Calculated properties

Crystal & Symmetry & Case & Functional & Remark & Result \\
\hline
Au/Ir(111) (single adatom, B step, triangular microfacet) & - & - & r²SCAN+rVV10 & the program warned about an electronic state & adatom energy at the step bottom relative to the terrace -0.671 eV \\
ordered Hf$_{0.5}$Zr$_{0.5}$O$_{2}$ & Pc, #7 & $\mathrm{V_{O}}$–$\mathrm{V_{O}}$, on the O site with 2 Hf + 1 Zr neighbours at a mean 2.11 Å and the O site with 2 Hf + 2 Zr neighbours at a mean 2.19 Å, net spin 1 μB at charge -1 and 0 μB at charge -2, in a metastable form at charge -1 & DD-r²SCAN & one charge is never the lowest (negative U) & mass-weighted displacement ΔQ between charge states -1 and -2 4.98 amu^½ Å; max. atomic displacement, -1/-2 0.45 angstrom \\
bismuth at the Σ5 (001) twist grain boundary in body-centered cubic molybdenum & - & one solute atom per 0.99 nm² & r2SCAN & only its sign was checked against measurements & ΔW$_{sep}$ per solute atom (Rice-Wang), solute at the most stable site of either fracture surface, negative for embrittlement -3.63 eV; ΔW$_{sep}$ per unit area with the solute on its preferred fracture surface, at the most stable site -0.59 J/m² \\
AlN(0001), with three F for every four top Al atoms & - & C atom (bonded to 3 H and C; C-C 1.48 Å) of intact adsorbed acetylacetone (enol), coverage 1.00 per nm² & r²SCAN on r²SCAN+rVV10 geometries & the slab has an unscreened polarization field; a bond of the surface opens & net Bader charge of the carbon atom in the ground state 0.04 e; Bader charge on C in the core-hole state, including the charge of the hole -1.14 e; extra electrons in the adsorbate's Bader volumes with the core hole relative to the ground state (overestimate of charge transfer) 0.10 \\
bare Nb(110) substrate & - & ordered monolayer of the thiol C4H10S (R-SH → RS* + ½ H2, R = butyl), 5.21 molecules per nm², 2 per cell & rev-vdW-DF2 & this kind of calculation missed its lab check; such changes were mostly too negative & work function shift ΔΦ on coating -2.31 eV \\
Mo substitutionals on Si sites at the (131) TB in C54 TiSi$_{2}$ & - & 1.37 solute atoms per nm², with a the shortest axis and c the longest & r2SCAN & - & nearest-neighbor Mo-Si distance (shortest) 2.42 angstrom; nearest-neighbor Mo-Ti distance (shortest) 2.71 angstrom; net Bader charge of the Mo solute atom -0.01 e; extra boundary-normal displacement of the grains compared with the clean boundary (positive = expansion) 0.11 angstrom \\
α-cristobalite SiO$_{2}$(101) slab with 4.9 single Si–OH groups per square nanometer of surface & - & reaction O-SiH2(NEt2)* + NH2 → O-SiH2(NEtCHMe)* + NH3 (hydrogen abstraction by a radical; following O-H* + SiH2(NEt2)2 → O-SiH2(NEt2)* + HNEt2; the grafted Si is bonded to one O of the surface), 1.63 nm² cell & RPBE//r²SCAN+rVV10 & not checked against measurements & ΔE$_{ads}$ of the pre-reaction complex (negative when bound) -0.11 eV \\
Pt$_{2}$Si (diplatinum silicide) & I4/mmm, #139 & free-standing (101) slab, 1.65 nm thick,, 15 atomic layers, both faces Pt-terminated and cut 0.82 Å above the next Si layer, 300 K, current along [010] & RPBE on rescaled r²SCAN geometries & not checked against measurements & ballistic conductance per unit width G/W 9.83 G₀/nm; ballistic conductance per unit cross-sectional area 0.457 ×10¹⁵ S/m²; specific ballistic conductance (G/A) divided by its bulk value 0.936; conductivity ratio σ/σ$_{bulk}$ assuming equal, constant relaxation times 0.729 \\
diamond (carbon) & - & $\mathrm{Be_{C}}$–$\mathrm{C_{i}}$, charge -1, spin 1/2, about C1 symmetry, nucleus: Be with 5 C at 1.59 to 1.82 Å, part of the defect, 1.59 Å from the atom with the most spin & DD-PBE0 on HSE06 geometries & this charge is never the stable one & isotropic ⁹Be HFCC a$_{iso}$ 2.81 MHz; ⁹Be dipolar HFC constant A$_{dip}$ (A∥ = A$_{iso}$ + 2A_dip) -0.94 MHz; e²qQ/h (⁹Be) 1.24 MHz; Voronoi spin population of the atom 0.011 electrons \\
bare cubic TaN(100), distorted & - & C atom (bonded to H, O and 2 C; one of 4 alike) of intact adsorbed Ti(OiPr)4, coverage 0.65 per nm² & r²SCAN ΔSCF on r²SCAN+rVV10 geometries & its lab check passed, but had no case like this; the thin slab distorts; the surface is metastable, as it has a lower form; the slab is probably too thin, so it may be 0.4 eV off; the hole is probably overscreened in this small cell & E$_{B}$(C 1s) (E$_{F}$ = 0, calibrated to one experimental line) 287.41 eV \\
InGaZnO$_{4}$ (indium gallium zinc oxide) & P2/m, #10 & $\mathrm{W_{Ga}}$ center, Ga and Zn ordered in rows, charge +1, spin 1, about Cs symmetry, nucleus: Ga with 5 O at 1.86 to 2.17 Å, 3.36 Å from the atom with the most spin, mean of 2 alike & HSE06 & the sign means little, as η is near 1 & nuclear quadrupole coupling constant (NQCC) of gallium-69 -14.1 MHz; nuclear quadrupole coupling asymmetry η 0.96 \\
interstitial O in amorphous Ga-Zn oxide (Ga:Zn = 5:1) & - & mean over sites & r²SCAN + transition-state theory & a learned potential made the glass; not checked against measurements; it may sooner change its charge at most sites; a lower hop is often missed & log10 of the lowest-barrier hop rate per second, charge 0, O-O bond passing to another pair of O, at 100 °C -0.5; log10 of the lowest-barrier hop rate per second, charge 0, O-O bond passing to another pair of O, at 250 °C 3.4; log10 of the lowest-barrier hop rate per second, charge 0, O-O bond passing to another pair of O, at 400 °C 5.6 \\
second transition state of the Si-N bond-breaking wet-etch reaction of SiF$_{3}$-N(SiH$_{3}$)$_{2}$ (SiN_x cluster model) with aqueous OH⁻ & - & no further explicit waters, etchant at 1 mol/L, associative path; at this point: Si-N breaks and H transfer & B3LYP-D4/C-PCM & - & Si–N distance to the leaving group 2.636 angstrom; imaginary-mode frequency ν$_{i}$ (magnitude) 228 1/cm \\
the gas-phase addition MoO2Cl2 + SiCl(CH3)3 → MoO(Si(CH3)3(O))Cl3 & - & - & PW6B95-D3(BJ)//ωB97X-D3(BJ) & not checked against measurements & 298 K reaction enthalpy -33.9 kJ mol⁻¹ \\
ordered GeSe$_{0.25}$S$_{0.75}$ & P-1, #2 & $\mathrm{B_{Se}}$ center, an ordered alloy & r²SCAN+rVV10 & this charge state isn't settled & d$_{NN}$(B–S) at q = +1 1.83 angstrom; boron displacement from the lattice site in the +1 charge state 2.15 angstrom; d$_{NN}$(B–Ge) at q = -1 2.03 angstrom; boron displacement from the lattice site in the -1 charge state 0.35 angstrom; d$_{NN}$(B–Ge) at q = -3 2.10 angstrom; boron displacement from the lattice site in the -3 charge state 0.20 angstrom \\
InP (F-43m) with B replacing 1.56% of the In atoms (3.1×10²⁰ cm⁻³) & - & periodic array of neutral dopants, at the undoped r2SCAN+rVV10 lattice, no spin-orbit coupling & LAK on r²SCAN geometries & not checked against measurements & number of delocalized host-band carriers per dopant atom 0.00 \\
gallium zinc oxide (amorphous, 1 Ga per 2 Zn) & - & O atom (bonded to 1 Ga and 2 Zn; 3.42 Å from the defect) at interstitial H (charge -1; as a hydroxyl; nearest metals Zn at 2.4 Å, Ga at 2.6 Å, Zn at 2.6 Å, Ga at 2.6 Å and Zn at 3.0 Å) & LAK on r²SCAN geometries & such values missed their lab check; a learned potential made the glass; metals trap two of the electrons, and in HSE06 such forms are almost never as stable as charge +1 & C_Q(¹⁷O) 3.62 MHz \\
Ni$_{2}$Al$_{3}$ & P-3m1, #164 & $\mathrm{Li_{Ni}}$ center & r2SCAN & - & partial charge on lithium from Bader analysis 0.79 e; magnetic moment on the Li atom 0 μ_B; V$_{rel}$ 4.2 Å³; shortest Li-Al interatomic distance 2.41 angstrom; shortest Li-Ni interatomic distance 2.67 angstrom \\
gaseous Ru(CO)3(tBu-dad) & - & name: tricarbonyl(1,4-di-tert-butyl-1,4-diazabutadiene)ruthenium & binary-encounter-Bethe (BEB) theory on G0W0 levels//ωB97X-D3(BJ) & not checked against measurements & maximum total EI cross section 48.5 Å²; electron energy at which the ionization cross section peaks 76 eV \\
O vacancy with added 2 F near the interface of nitrided SiO2 on the polar faces of 4H-SiC & - & 0.9 Å into the amorphous SiO2 from interface 1, the Si face, (0001), of 4H-SiC against nitrided SiO2 & HSE06 & one site in one model & net spin magnetic moment in charge state 0 0.00 μ_B \\
ZrSi$_{2}$ (zirconium disilicide) & Cmcm, #63 & free-standing (001) slab, 0.73 nm thick,, 4 atomic layers, 300 K, current along [100], by projection on atomic spheres & r2SCAN & - & ballistic conductance projected onto layer 1 from the top (Zr + Si), normalized to the total 27.7 %; ballistic conductance projected onto layer 2 from the top (Zr + Si), normalized to the total 22.3 % \\
Sb$_{2}$Te$_{3}$ (diantimony tritelluride) & - & knocked-on tellurium atom, tetradymite structure, bonded to 3 Sb, 140-atom cell at 0 K, at r2SCAN+rVV10's lattice, kicked along [-0.48 1 -0.52 -0.01], 46° from pointing at a bonded neighbour, on a line that passes 0.2 Å from the Te atom 4.3 Å ahead, one trajectory after a recoil of 14.3 eV & PBEsol on r²SCAN geometries & not checked against measurements & total formation energy of the relaxed residual defects 2.88 eV \\
amorphous Ga-Zn oxide (Ga:Zn = 2:1) & - & O atom (bonded to 3 Ga; 3.34 Å from the defect) at interstitial H (charge -1; as H on metal; nearest metals Ga at 1.6 Å, Zn at 2.5 Å, Zn at 3.0 Å, Zn at 3.1 Å and Zn at 3.2 Å) & r2SCAN & such values missed their lab check; a learned potential made the glass; usually not the lowest form at this charge & C_Q(¹⁷O) 5.78 MHz; asymmetry parameter of the nuclear quadrupole interaction 0.23 \\
fluorinated α-Al$_{2}$O$_{3}$(0001) with 15.3 F/nm² & - & ligand transfer F* + TiCl4 → Cl* + TiFCl3, which hands Cl to a top Al atom (originally bonded to 3 O and 3 F; already with 1 Cl in place of as many F), 1.37 nm² cell & rev-vdW-DF2//r²SCAN+rVV10 & not checked against measurements; a surface atom is also pulled from its site; the product has a lower form & energy of reaction between the separated reactants and the separated products 1.91 eV; energy change on desorption of the gaseous product 0.49 eV \\